DFT (PBE) predicts that SnNiCoSi in P4mm has a mean carrier speed at the Fermi energy of 3.553 10⁵ m/s.
MS2 predicts that L12 Ni3Ge (in the Ni3Mn lattice) has a mean carrier speed at the Fermi energy of 1.965 10⁵ m/s and a max. atomic spin moment ms of 0.089 Bohr magnetons.
DFT (PBEsol) predicts that AlCuAg2 in P3m1 (remark: doubtful) has a mean carrier speed at the Fermi energy of 9.290 10⁵ m/s.
DFT (PBE) predicts that AlInNSb in R3m ((0001) in-plane biaxial strain of +2%) (remark: doubtful) has a mean carrier speed at the Fermi energy of 4.163 10⁵ m/s.
DFT (PBE) gives PbBi in P4/mmm (remark: doubtful) a mean carrier speed at the Fermi energy of 11.08 10⁵ m/s.
r2SCAN meta-GGA gives In (indium) in Fm-3m (remark: doubtful) a mean carrier speed at the Fermi energy of 14.99 10⁵ m/s.
DFT (PBE) predicts that PtCu in P4/mmm has a mean carrier speed at the Fermi energy of 4.122 10⁵ m/s.
rSCAN predicts that S (sulfur) in Pm-3m (remark: doubtful) has a mean carrier speed at the Fermi energy of 15.51 10⁵ m/s.
DFT (PBEsol) gives CoFe in R-3m a mean carrier speed at the Fermi energy of 2.713 10⁵ m/s and a max. atomic spin moment ms of 2.359 Bohr magnetons. Experimentally, Fe0.5Co0.5 (alloy) has an ordered moment of 2.9 μB (for Fe, neutron diffraction).
DFT (PBE) predicts that WTiN2 in P4/mmm (remark: doubtful) has a mean carrier speed at the Fermi energy of 6.124 10⁵ m/s.
DFT-LDA gives Pb2CGe in R3m ([0001], [1-100] shear strain component = +5.4%) (remark: doubtful) a mean carrier speed at the Fermi energy of 7.776 10⁵ m/s.
r2SCAN meta-GGA predicts that HfCu in Pm-3m has a mean carrier speed at the Fermi energy of 2.593 10⁵ m/s and a max. atomic spin moment ms of 0.000 Bohr magnetons.
DFT-LDA gives AlAg in R-3m (CuPt-type starting geometry) (remark: doubtful) a mean carrier speed at the Fermi energy of 9.247 10⁵ m/s.
DFT (PBE) predicts that GeSb (germanium antimonide) in Fm-3m ((001) in-plane biaxial strain of +1%) has a mean carrier speed at the Fermi energy of 13.84 10⁵ m/s, an E(ε) − E(0) of 2.229 meV/atom and an average in-plane stress (tensile positive) of 1.514 GPa.
DFT (PBE) predicts that InSb (indium antimonide) in Pmmn (-3% strain applied along the [010] axis) (remark: doubtful) has a mean carrier speed at the Fermi energy of 10.77 10⁵ m/s and an E(ε) − E(0) of 0.671 meV/atom.
r2SCAN meta-GGA predicts that BiAg2Au in P-6m2 (remark: doubtful) has a mean carrier speed at the Fermi energy of 9.552 10⁵ m/s.
PW91 predicts that Ni3Si (trinickel silicide) in Pm-3m (in the Ni3Ge lattice) has a mean carrier speed at the Fermi energy of 1.552 10⁵ m/s, a polycrystalline shear modulus in the Voigt-Reuss-Hill approximation of 80.92 GPa, a VRH Young's modulus of 206.8 GPa, a C11 of 238.4 GPa, a C12 of 113.9 GPa and a C44 of 96.41 GPa. In experiments on unstrained Ni3Si (Pm-3m), the Young's modulus is 139.3 GPa.
WC predicts that BiSb in P4/mmm (started as Pm) (remark: doubtful) has a mean carrier speed at the Fermi energy of 12.85 10⁵ m/s.
DFT (PBEsol) gives IrPd in R-3m ((0001) in-plane biaxial strain of +1.2%) a mean carrier speed at the Fermi energy of 4.079 10⁵ m/s, an E(ε) − E(0) of 7.162 meV/atom and an average in-plane stress (tensile positive) of 6.534 GPa.
r2SCAN meta-GGA predicts that AlP2 in P6/mmm has a mean carrier speed at the Fermi energy of 11.89 10⁵ m/s.
DFT-LDA predicts that La2ScV in Pmm2 (on the lattice of La2ScNb) (remark: doubtful) has a mean carrier speed at the Fermi energy of 1.756 10⁵ m/s.
DFT (PBE) predicts that NiCo2Fe in P4/mmm (in the FePt2Ni lattice) has a mean carrier speed at the Fermi energy of 2.797 10⁵ m/s, an electron spin polarization in an energy window around EF of -73.60 % and a max. atomic spin moment ms of 2.983 Bohr magnetons.
DFT (PBEsol) predicts that AuNiSeTe in R3m (at 12 GPa) has a mean carrier speed at the Fermi energy of 6.539 10⁵ m/s.
rSCAN gives SnInCu in I4mm (remark: doubtful) a mean carrier speed at the Fermi energy of 11.03 10⁵ m/s.